Computed values

Rh(acac)(cod) adsorbed on Rh(111) precovered with 0.6 acac per nm², 1.57 nm² cell, acac: acetylacetonate, cod: 1,5-cyclooctadiene by rev-vdW-DF2 → d_max(Rh-C) within the adsorbate 2.15 angstrom